HSE06 hybrid DFT run on zinc-blende BP (space group F-43m), interstitial cobalt (remark: a lower state may be missing; this method missed its lab check on levels) finished: zero-phonon line (ZPL) for hole capture at q = 0 = 1.16 eV, lattice relaxation energy for hole capture by the 0 charge state = 0.08 eV, PL band maximum ħω_max for radiative capture of a VBM hole in charge state 0 = 1.09 eV, free-to-bound emission linewidth at 300 K (hole capture in charge state 0) = 0.15 eV
r2SCAN+rVV10 run on porous organosilica glass (SiCOH) with Me/Si = 2/3 (simulation cell: Si27C18O45H54), reaction Si-CH3 + H2 → Si-H + CH4 of one molecule with one Si-CH3 bond, at one 1.84 Å bond picked for a low transition state, with the attacked Si bonded to 3 O and 1 C, and the leaving C to 3 H and 1 Si at angles of 110°, 111° and 111° to the bond (remark: the glass is a bond-switching model; other bonds change too) finished: transition-state ΔZPE with respect to the free molecule and the bare glass = 0.12 eV
transition-state theory with Eckart tunneling on PBE0-D3(BJ)//ωB97X-D3(BJ) run on gas-phase protolytic ligand exchange between NbCl5 and HN(CH3)2 forming Nb(N(CH3)2)Cl4 and HCl (remark: the same calculation in ωB97M-V missed its lab check on rates) finished: log10 k at 100 °C (high-pressure limit, k in cm³ molecule⁻¹ s⁻¹) = -19.0, log10 k at 200 °C (high-pressure limit, k in cm³ molecule⁻¹ s⁻¹) = -18.0, log10 k at 300 °C (high-pressure limit, k in cm³ molecule⁻¹ s⁻¹) = -17.3, log10 k at 400 °C (high-pressure limit, k in cm³ molecule⁻¹ s⁻¹) = -16.8
DFT (PBEsol) run on NiSi2 (space group Fm-3m), randomly distributed substitutional Si on Ni sites, 5.8 per 100 lattice sites, or 17% of the Ni sites (remark: a cell changed shape, which a film might not allow) finished: root-mean-square displacement of atoms from their ideal lattice positions = 0.15 angstrom, largest principal strain against the perfect crystal at equal volume (in any cell, uncertain by up to 2 points) = 4.1 %